Compound & Symmetry & System & Functional & Remark & Result \\
\hline
L11 NiCu & - & -2.4% uniaxial strain along [1-100] & DFT (PBEsol) & - & volume per atom 10.6 Å3/atom \\
ReAg$_2$Cl$_6$ & R$\bar{3}$, No. 148 & - & DFT (PBEsol) & not the ground state; doubtful & average electron effective mass 1.13 mₑ \\
NiCu$_3$Al$_4$ & P4/mmm, No. 123 & -0.75% biaxial strain in the (110) plane & DFT (PBE) & - & average DOS within approximately ±0.2 eV of the Fermi level 0.221 states/eV per atom \\
GaAlPSb & Pmm2, No. 25 & - & DFT (r2SCAN) & - & volume per atom 24.6 Å3/atom \\
AlGa$_2$P$_3$ & I$\bar{4}$m2, No. 119 & - & DFT (PBEsol) & - & bulk elastic modulus 86 GPa \\
Sc2InGaO6 & R3 & +1.5% uniaxial strain along [1-100] & DFT (LDA) & doubtful & hole effective mass (harmonic mean over directions) 1.878 mₑ \\
VSi & Fm-3m & - & SevenNet-0 (machine-learned potential) & - & elastic modulus C$_{11}$ 282.7 GPa; elastic modulus C$_{12}$ 48.03 GPa; elastic modulus C$_{44}$ -27.19 GPa \\
SnNb2Se6 & - & sheet, on the lattice of SnNb2S6 & DFT (PBEsol) & - & work function 4.93 eV \\